Formula  System  Method  Remark  Result
amorphous InGaZnO4 (quenching rate = 3 K/ps) containing one interstitial O2 molecule  at a site beside a void where it rests at charge 0 as a triplet O2 molecule, with O bonded to Zn at 2.25 Å, and O bonded to In at 2.52 Å  HISS  a learned potential made the glass; not checked against measurements, and a related check on crystals missed; one site in one model  correlation energy U 0.55 eV
interstitial hydrogen close to the interface of nitridated SiO2 on the polar faces of 4H-SiC  2.1 Å into the 4H-SiC from interface 2, the C face, (000-1), of 4H-SiC against nitrided SiO2, bonded to 1 C at charge +1, bonded to 1 C at charge -1  TASK  one site in one model; the same calculation in HSE06 missed its lab check  U_eff (q = 0) 0.29 eV
missing oxygen atom near the interface of o-Hf0.5Zr0.5O2(100) on a-SiO2  in orthorhombic Hf0.5Zr0.5O2, 1.8 Å from interface 1, at a mixed 2Hf/1Zr coordinated site  HSE06 hybrid DFT  one site in one model; this method missed its lab check  U_eff (q = 0) 1.27 eV; U_eff (q = -1) -0.23 eV
N on O's site in amorphous Ga-Zn oxide (Ga:Zn = 5:1)  at an O site originally bonded to Ga at 1.82 Å, Ga at 1.84 Å, Ga at 1.95 Å  HISS  a learned potential made the glass; not checked against measurements, and a related check on crystals missed; a single hole may be bound too weakly; one site in one model; may include the glass's own relaxation; includes a lasting rearrangement of the glass  correlation energy U -0.43 eV
nitrogen-on-oxygen substitutional defect in amorphous indium-gallium-zinc oxide (In:Ga:Zn molar ratio of 2:2:1)  O site, original bond lengths 1.83 Å (Ga), 1.99 Å (Zn), 2.18 Å (In)  DD-PBE0  a learned potential made the glass; not checked against measurements, and a related check on crystals missed; a single hole may be bound too weakly; one site in one model  correlation energy U 0.15 eV
an O vacancy near the interface of HfO2 on Si(001)  6.6 Å into the amorphous HfO2 from interface 2, the lower (001) face of Si against HfO2, at a site bonded to 3 Hf  TASK  one site in one model; a lower structure may be missing; the same calculation in HSE06 missed its lab check  U_eff (q = +1) -0.32 eV
oxygen interstitial (O_i) in a-In-Ga-Zn-O with In:Ga:Zn = 1:2:1  at a site where it rests at charge 0 as a peroxide ion, with O bonded to Zn at 2.08 Å, Ga at 2.17 Å, In at 2.22 Å, and O bonded to Ga at 2.12 Å, In at 2.18 Å  r2SCAN meta-GGA  a learned potential made the glass; not checked against measurements, and a related check on crystals missed; a single hole may be bound too weakly; one site in one model; a lower form of another sort isn't counted; the holes would rather be in the valence band  correlation energy U -0.68 eV
interstitial O2 in amorphous InGaZnO_x (In:Ga:Zn = 1:4:1)  void-adjacent site where it sits as triplet O2 in charge state 0, neither O bonded to a metal  HISS  a learned potential made the glass; not checked against measurements, and a related check on crystals missed; one site in one model  correlation energy U 0.48 eV
oxygen interstitial (O_i) in a-In-Ga-Zn-O with In:Ga:Zn = 1:3:2  at a site where it rests at charge 0 as a peroxide ion, with O bonded to Ga at 1.87 Å, Zn at 2.13 Å, In at 2.46 Å, and O bonded to In at 2.18 Å, In at 2.26 Å  DD-PBE0  a learned potential made the glass; not checked against measurements, and a related check on crystals missed; a single hole may be bound too weakly; one site in one model  correlation energy U -0.76 eV
O interstitial in amorphous In-Zn-O (In:Zn = 5:1)  at a site where it rests at charge 0 as a peroxide ion, with O bonded to In at 2.31 Å, In at 2.36 Å, In at 2.42 Å, and O bonded to Zn at 2.06 Å, In at 2.20 Å, In at 2.39 Å  r2SCAN meta-GGA  a learned potential made the glass; not checked against measurements, and a related check on crystals missed; a single hole may be bound too weakly; one site in one model; a lower form of another sort isn't counted  correlation energy U -0.70 eV
self-trapped holes (a peroxide at charge +2) in amorphous In-Ga oxide (In:Ga = 1:1)  on atoms within a few Å of an O site at the top of the valence band, originally bonded to Ga at 1.91 Å, In at 2.04 Å, In at 2.13 Å  r2SCAN meta-GGA  a learned potential made the glass; not checked against measurements, and a related check on crystals missed; a single hole may be bound too weakly; one site in one model  correlation energy U -0.03 eV
O interstitial in amorphous In-Ga-O (In:Ga = 1:2)  peroxo site, q = 0 geometry: d(O–Ga) = 1.93 Å, d(O–In) = 2.58 Å, d(O′–In) = 2.09 and 2.22 Å  HISS  a learned potential made the glass; not checked against measurements, and a related check on crystals missed; a single hole may be bound too weakly; one site in one model  correlation energy U -1.30 eV
interstitial O in amorphous In-Ga-Zn oxide (In:Ga:Zn = 3:2:1)  at a site where it rests at charge 0 as a peroxide ion, with O bonded to Ga at 1.89 Å, Ga at 2.06 Å, and O bonded to Ga at 2.08 Å, In at 2.15 Å, In at 2.34 Å  DD-PBE0  a learned potential made the glass; not checked against measurements, and a related check on crystals missed; a single hole may be bound too weakly; one site in one model  correlation energy U -0.47 eV
an N vacancy near the interface of Al2O3 on GaN(0001)  6.1 Å into the GaN from interface 2, the N face, (000-1), of GaN against Al2O3, at a site bonded to 4 Ga  TASK  one site in one model; the same calculation in HSE06 missed its lab check  U_eff (q = +1) 2.71 eV; U_eff (q = 0) 0.07 eV
nitrogen-on-oxygen substitutional defect in amorphous indium-gallium-zinc oxide (In:Ga:Zn molar ratio of 3:1:1)  O site, first-shell In at 2.10, 2.18, 2.23 and 2.40 Å in the undefected cell  r2SCAN meta-GGA  a learned potential made the glass; not checked against measurements, and a related check on crystals missed; a single hole may be bound too weakly; one site in one model  correlation energy U 0.46 eV
an O vacancy near the interface of amorphous Al2O3 on amorphous In3GaZn2O8  2.0 Å into the amorphous Al2O3 from interface 1, at a site bonded to 2 Al + 1 In  r2SCAN meta-GGA  one site in one model; a nearby site is lower; a lower state of another sort isn't counted; includes a wider rearrangement of the stack; not converged with the cell's size; a lower structure may be missing; the same calculation in HSE06 missed its lab check  U_eff (q = +1) -0.78 eV
interstitial H near the SiO2/Si(111) interface  depth of 0.1 Å in amorphous SiO2 from interface 2, 2 Si neighbor(s) in charge state +1, 1 Si neighbor(s) in charge state -1  HSE06 hybrid DFT  one site in one model; this method missed its lab check  U_eff (q = 0) -0.07 eV
oxygen interstitial (O_i) in a-In-Ga-Zn-O with In:Ga:Zn = 2:3:1  peroxo site (q = 0 geometry), O(1)–In 2.10/2.13 Å, O(2)–Ga 1.91 Å, O(2)–In 2.33 Å  DD-PBE0  a learned potential made the glass; not checked against measurements, and a related check on crystals missed; a single hole may be bound too weakly; one site in one model; a lower form of another sort isn't counted  correlation energy U -1.00 eV
N on O's site in amorphous In-Zn oxide (In:Zn = 1:3)  at an O site originally bonded to Zn at 1.95 Å, Zn at 1.98 Å, Zn at 2.01 Å, In at 2.22 Å  HSE06 hybrid DFT  a learned potential made the glass; not checked against measurements, and a related check on crystals missed; a single hole may be bound too weakly; one site in one model  correlation energy U -0.18 eV
an N vacancy near the interface of SiO2 on the polar faces of GaN  5.9 Å into the GaN from interface 2, the N face, (000-1), of GaN against SiO2, at a site bonded to 4 Ga  HISS  one site in one model; the same calculation in HSE06 missed its lab check  U_eff (q = +1) 2.77 eV; U_eff (q = 0) 0.06 eV
O interstitial in amorphous In-Ga-O (In:Ga = 2:1)  peroxo site, q = 0 geometry: d(O–Ga) = 1.98 Å, d(O–In) = 2.26 Å, d(O′–In) = 2.22 and 2.24 Å  HSE06 hybrid DFT  a learned potential made the glass; not checked against measurements, and a related check on crystals missed; a single hole may be bound too weakly; one site in one model  correlation energy U -0.84 eV
N_O defect in amorphous Ga2O3  at an O site with original Ga–O bond lengths of 1.86, 1.90 and 1.92 Å  DD-PBE0  a learned potential made the glass; not checked against measurements, and a related check on crystals missed; a single hole may be bound too weakly; one site in one model  correlation energy U -0.16 eV
O-vacancy defect near the interface of an amorphous Al2O3 film on amorphous InGaZn4O7  2.6 Å deep in the a-InGaZn4O7 layer measured from interface 2, bonded to 3 In  r2SCAN meta-GGA  one site in one model; not converged with the cell's size; a lower structure may be missing; the same calculation in HSE06 missed its lab check  U_eff (q = +1) 0.09 eV
O-vacancy defect near the interface of an amorphous HfO2 film on amorphous InGaZn4O7  distance to interface 2 = 4.0 Å, in a-InGaZn4O7, nearest neighbors 1 × Ga, 2 × Zn  HSE06 hybrid DFT  one site in one model; includes a wider rearrangement of the stack; not converged with the cell's size; a lower structure may be missing; this method missed its lab check  U_eff (q = +1) -1.01 eV
H interstitial near the interfaces of ZrO2 on SiO2 on Si(001)  1.0 Å into the Si from interface 1, the upper (001) face of Si against SiO2, bonded to 2 Si at charge +1, bonded to 1 Zr at charge -1  HISS  one site in one model; a lower state of another sort isn't counted; its depth differs with its charge; the same calculation in HSE06 missed its lab check  U_eff (q = 0) -2.13 eV
missing silicon atom near the interface of pseudomorphic Si0.75Ge0.25 on Si(001)  2.1 Å from interface 1 on the Si0.75Ge0.25 side, site with 4 Si neighbors  HISS  one site in one model; a nearby site is lower; a lower state of another sort isn't counted; the same calculation in HSE06 missed its lab check  U_eff (q = +1) 0.19 eV; U_eff (q = 0) 0.64 eV; U_eff (q = -1) 0.26 eV
nitrogen-on-oxygen substitutional defect in amorphous indium-gallium-zinc oxide (In:Ga:Zn molar ratio of 5:1:3)  average over sites  DD-PBE0  a learned potential made the glass; not checked against measurements, and a related check on crystals missed; a single hole may be bound too weakly  correlation energy U 0.00 eV
an O vacancy near the interface of amorphous Al2O3 on amorphous InGa3Zn2O8  4.2 Å into the amorphous Al2O3 from interface 1, at a site bonded to 4 Al  r2SCAN meta-GGA  one site in one model; a lower structure may be missing; the same calculation in HSE06 missed its lab check  U_eff (q = +1) -1.00 eV
N-doped amorphous In-Zn-O (one N_O, In:Zn = 2:1)  O site, first-shell In at 2.05, 2.10, 2.20 and 2.34 Å in the undefected cell  HSE06 hybrid DFT  a learned potential made the glass; not checked against measurements, and a related check on crystals missed; a single hole may be bound too weakly; one site in one model  correlation energy U -0.37 eV
+2 charge state of the peroxide created when holes self-trap in amorphous 3:1:2 In-Ga-Zn oxide  on atoms within a few Å of an O site at the top of the valence band, originally bonded to Ga at 1.86 Å, Zn at 1.98 Å, Zn at 2.16 Å, In at 2.21 Å  r2SCAN meta-GGA  a learned potential made the glass; not checked against measurements, and a related check on crystals missed; a single hole may be bound too weakly; one site in one model; the holes would rather be in the valence band  correlation energy U 0.06 eV
N on O's site in amorphous Ga-Zn oxide (Ga:Zn = 1:5)  at an O site originally bonded to Zn at 1.85 Å, Zn at 1.94 Å, Zn at 2.02 Å, Zn at 2.44 Å  HSE06 (relaxed in HSE06)  a learned potential made the glass; not checked against measurements, and a related check on crystals missed; one site in one model; includes a lasting rearrangement of the glass  correlation energy U -0.03 eV
hydrogen interstitial near the heterointerface of an amorphous Al2O3 film on amorphous InGaZnO4  depth of 5.2 Å in amorphous Al2O3 from interface 2, 1 O neighbor(s) in charge state +1, 3 Al neighbor(s) in charge state -1  HISS  one site in one model; its depth differs with its charge; the same calculation in HSE06 missed its lab check  U_eff (q = 0) -3.61 eV